Calculated properties

polar orthorhombic HfO2 (space group 29) with cation-site Mg at 3.12% and compensating O vacancies on 1.56% of the O sublattice, biaxially strained (+2%) (001) film, single Hf31MgO63 SQS, coherent polarization reversal by exchange of the polar and nonpolar spacer layers; DFT-PBEsol (remark: the same calculation in r2SCAN+rVV10 missed its lab check; real films switch at far lower fields); intrinsic coercive field for forward switching, from the steepest slope of the energy path: 36.4 MV/cm; intrinsic coercive field for backward switching, from the steepest slope of the energy path: 27.1 MV/cm
Pca2₁ Hf0.5Zr0.5O2 with Al on 6.25% and W on 3.12% of the cation sites, σ = 0, Zr15Hf14Al2WO64 SQS (one configuration), homogeneous P reversal through Pbcm, O anions traversing the metal planes; DFT (LDA) (remark: the same calculation in r2SCAN+rVV10 missed its lab check; real films switch at far lower fields); intrinsic coercive field for forward switching, from the steepest slope of the energy path: 15.2 MV/cm; intrinsic coercive field for backward switching, from the steepest slope of the energy path: 14.5 MV/cm
beryllium- and titanium-codoped wurtzite AlN, with 4.17% and 4.17% of cation sites occupied, respectively, zero stress, one Al44Be2Ti2N48 SQS supercell, coherent switching path through the planar layered-hexagonal structure; r2SCAN+rVV10 (remark: this method missed its lab check; real films switch at far lower fields); intrinsic coercive field for forward switching, from the steepest slope of the energy path: 27.3 MV/cm; intrinsic coercive field for backward switching, from the steepest slope of the energy path: 26.9 MV/cm
polar orthorhombic Hf0.75Zr0.25O2 (space group 29) with cation-site Ca at 6.25% and compensating O vacancies on 3.12% of the O sublattice, zero stress, single Hf23Zr7Ca2O62 SQS, homogeneous polarization switching via the tetragonal phase; DFT-PBEsol (remark: the same calculation in r2SCAN+rVV10 missed its lab check; the tetragonal structure is distorted; real films switch at far lower fields); intrinsic coercive field for forward switching, from the steepest slope of the energy path: 13.0 MV/cm; intrinsic coercive field for backward switching, from the steepest slope of the energy path: 9.6 MV/cm